## monoclinic strontium platinum germanide Sr2PtGe (P21/m, No. 11)
r²SCAN results
resistivity × MFP, worst axis: 193 ×10⁻¹⁶ Ω m²

## hexagonal intermetallic Ca2Cu3Ga (P63/mmc, No. 194)
r²SCAN results
resistivity × MFP, worst axis: 24.6 ×10⁻¹⁶ Ω m²

## tetragonal lanthanum iron nickel arsenide LaFeNiAs2 (I-4m2, No. 119)
r²SCAN results
resistivity × MFP, worst axis: 32.3 ×10⁻¹⁶ Ω m²

## monoclinic calcium silicide Ca5Si4 (C2/m, No. 12)
r²SCAN results
resistivity × MFP, worst axis: 118 ×10⁻¹⁶ Ω m²

## tetragonal intermetallic Y3Co2Cu (P4/mmm, No. 123)
r²SCAN results
resistivity × MFP, worst axis: 40.9 ×10⁻¹⁶ Ω m²

## tetragonal intermetallic La6InAl (P4/mmm, No. 123)
r²SCAN results
resistivity × MFP, worst axis: 14.6 ×10⁻¹⁶ Ω m²
spin polarisation of the current: 1 %

## tetragonal intermetallic TiV3 (P4/nmm, No. 129)
r²SCAN results
resistivity × MFP, worst axis: 32.7 ×10⁻¹⁶ Ω m²

## Fe2Ga (Pnma)
r²SCAN results
resistivity × MFP, worst axis: 15.3 ×10⁻¹⁶ Ω m²
spin polarisation of the current: 75 %

## tetragonal intermetallic Ru2HfIn (P4/mmm, No. 123)
r²SCAN results
resistivity × MFP, worst axis: 14.6 ×10⁻¹⁶ Ω m²

## orthorhombic intermetallic Sr2Ag4In3 (Cmce, No. 64)
r²SCAN results
resistivity × MFP, worst axis: 20.9 ×10⁻¹⁶ Ω m²

## tetragonal calcium gold aluminum silicide Ca2Au2Al6Si3 (I4mm, No. 107)
r²SCAN results
resistivity × MFP, worst axis: 91.7 ×10⁻¹⁶ Ω m²

## orthorhombic intermetallic BaIn2SnBi2 (Pmc21, No. 26)
r2SCAN+rVV10 results
resistivity × MFP, worst axis: 54.2 ×10⁻¹⁶ Ω m²

## monoclinic lanthanum gold germanide La4Au5Ge2 (P2/m, No. 10)
r²SCAN results
resistivity × MFP, worst axis: 49.7 ×10⁻¹⁶ Ω m²

## orthorhombic intermetallic LaYPtGa (Amm2, No. 38)
r²SCAN results
resistivity × MFP, worst axis: 32.0 ×10⁻¹⁶ Ω m²

## monoclinic strontium nickel silicide Sr2Ni5Si4 (C2/m, No. 12)
r²SCAN results
resistivity × MFP, worst axis: 53.1 ×10⁻¹⁶ Ω m²

## tetragonal yttrium cobalt silicide YCo2Si2 (I4/mmm, No. 139)
r²SCAN results
resistivity × MFP, worst axis: 18.3 ×10⁻¹⁶ Ω m²